Simulation summary

r2SCAN+U run on BaCrO3 (P63/mmc) finished: largest atomic moment = 1.74 μB, magnetisation = 0.34 T, size of the spin polarisation at Fermi level = 100 %, lead of parallel spins over the best other order = 5 meV per magnetic atom
HSE run on stannite-type Cu2HgSnTe4 finished: calculated band gap = 0.4 eV
HSE run on tetragonal LiYBe2F8 (I-4m2) finished: formation energy = -3.7 eV/atom
r2SCANh run on tetragonal mercuric sulfate (I41/amd) finished: formation energy = -1.1 eV/atom; vs measured: HgSO4 (Pmn21): formation enthalpy -1.2164 eV/atom (298 K)
r2SCAN+D4 run on orthorhombic PSI3 (Pnma) finished: volume = 39 Å³/atom
r2SCAN+rVV10 run on orthorhombic CuFeCl4 (Cmcm) finished: largest atomic moment = 3.79 μB, magnetisation = 0.00 T, lead of parallel spins over the best other order = -26 meV per magnetic atom
GGA-PBE run on monoclinic Sc2Ni2SnTe (C2) finished: formation energy = -0.8 eV/atom
r²SCAN run on Li2HgSiO4 (I-42m) finished: shear modulus = 43 GPa, Young's modulus = 112 GPa
r²SCAN run on rhombohedral Li8Sr2Ga9 (R-3m) finished: formation energy = -0.3 eV/atom
r²SCAN run on rhombohedral Mn6Co11Ga15 (R-3m) finished: volume = 13 Å³/atom
an optimally tuned hybrid (PBE-based) run on triclinic Rb2CuInI6 (P1) finished: tuned share of exact exchange at short range = 42.5 %, spread of the Wannier function that it's tuned on = 2.66 Å²
r²SCAN run on hexagonal UTa3C2N2 (P-6m2) finished: lead of parallel spins over the best other order = -43 meV per magnetic atom
r2SCAN+rVV10 run on monoclinic K2TlBiCl6 (P21/c) finished: calculated band gap = 3.2 eV
DFT (r2SCAN) run on MnSi2O5 (C2/c), start: r²SCAN finished: band gap of the r2SCAN run from which G0W0 starts = 3.62 eV
r²SCAN run on rhombohedral ZnTi(BO3)2 (R-3) (remark: the crystal is unstable) finished: energy given off on taking up solid Si = 2.34 eV per Si atom
r²SCAN run on hexagonal SrIn2 (P63/mmc) finished: shear modulus = 32 GPa, Young's modulus = 75 GPa
r2SCAN+U run on hexagonal Ba2CoSbO6 (P-6m2) finished: density = 6.67 g/cm³, energy above competing phases = 42 meV/atom
r2SCAN+D4 run on trigonal Mo3SbTe5 (P-3m1) finished: volume = 26 Å³/atom
r2SCAN+U run on Mn5F16 (P-1) finished: net magnetic moment = 0.9 μB/atom
r²SCAN run on CaNiF6 (P-31c) finished: formation energy = -2.7 eV/atom
GGA-PBE run on tetragonal LaMn2B2 (I4/mmm) finished: net magnetic moment = 0.6 μB/atom
HSE run on monoclinic ordered Cs0.5Na0.5PS3 (C2) finished: calculated band gap = 3.7 eV
PBE+U run on rhombohedral FeRhO3 (R3c) finished: density = 6.44 g/cm³
r2SCANh run on rhombohedral Li2TiTeO6 (R3) finished: net magnetic moment = 0.0 μB/atom